Simulation summary

compound & system & method & remark & number of contacts from film Zr to electrode Hf, normalized by interface area [per nm²] & minimum Zr(film)–Hf(electrode) interatomic distance d$_{min}$ [Å] & mean contact distance d(Zr_film–Hf_electrode) [Å] \\
\hline
short-circuited HfN(111)/ZrO$_{2}$(001)/HfN(111) capacitor with a polar Pca2_1 film and N-terminated electrodes & 8 cation planes thick, rock-salt HfN strained to fit the film, abrupt single-domain model, polarization counted from cubic fluorite, at the interface that the polarization points toward & r2SCAN+rVV10 & not checked against measurements; an electrode reconstructed; the film reconstructed here & 30.0 & 2.91 & 3.61 \\